First-principles data

When ordered W0.25Mo0.75 (space group Cmmm) is calculated with SevenNet-0 (machine-learned potential), the energy of formation is -0.01 eV per atom.